Computed values

NbTi2TeSe5 (space group Cm)
functional: SevenNet-0 (machine-learned potential)
remark: doubtful: it includes the strain energy of another functional's geometry
alloy formation enthalpy from the C2/m parent compounds NbTi2Te6 and NbTi2Se6: -14.82 meV atom⁻¹